Simulation summary

- amorphous In-Ga-Zn oxide (In:Ga:Zn = 1:4:1), In atom (bonded to 5 O; 2.01 Å from the defect) at an O vacancy (charge 0; the missing O was bonded to 1 In and 2 Ga; nearest metals Ga at 1.6 Å, Ga at 1.7 Å, In at 2.0 Å, Ga at 3.0 Å and Ga at 3.3 Å): LAK on r2SCAN geometries (remark: such values missed their lab check, which had only other elements; a learned potential made the glass; the sign means little, as η is near 1) ¹¹⁵In C_Q -174 MHz